Simulation summary

formula, space group, system, method, remark, result
FePt3, P4/mmm, "Re at the Fe position (ReFe), on 1 of 8 sublattice sites", TASK, -, "near-Fermi-level density of states (DOS, window half-width ≈ 0.4 eV) 0.705 states/eV per atom; spin polarization near EF -8.75 %; net μ_spin per cell 4.799 Bohr magnetons; largest atomic spin magnetic moment 3.706 Bohr magnetons"
In2S2Se, -, 2D form, hybrid DFT (HSE06), -, electron affinity χ 5.74 eV
As4Nb5Pd4 (110) surface, I4/m, 22.2 Å slab, DFT (r2SCAN), -, electron work function 4.13 eV
ZnAl2SnN4, Pm, -, DFT-PBEsol, doubtful, direction-averaged optical dielectric constant 6.243; directionally averaged long-wavelength refractive index 2.499
Nb3Au2, I4/mmm, "As substituting for Au, 1 in 10", DFT (r2SCAN), -, "near-Fermi-level density of states (DOS, window half-width ≈ 0.4 eV) 0.575 states/eV per atom"
CaGaSiZn2, I-4m2, "Pb at the Ga position (PbGa), on 1 of 5 sublattice sites", N12, -, "near-Fermi-level density of states (DOS, window half-width ≈ 0.4 eV) 0.287 states/eV per atom"
F6IrK (11-20) surface, R-3m, 7.6 Å slab, r2SCAN+rVV10, -, ionization potential 7.31 eV
ZrGeO4, I41/a, "Zn substituting for Zr, 1 in 8", hybrid DFT (HSE06), doubtful: it includes the strain energy of another functional's geometry, substitution energy 12.75 eV